First-principles data

When TaNbN2 [P-6m2] is calculated with PET-OMAD-S (machine-learned potential), the lowest zone-center optical phonon frequency (negative if imaginary) is 162.3 cm^-1.